DFT results

Q: What does rVV10 give for SnZr$_2$S$_2$Se$_4$ [P3m1] (+2.4% uniaxial strain along [11-20], other dimensions held)?
A: The lowest optical phonon at the zone centre (negative if imaginary) is 19.92 cm⁻¹.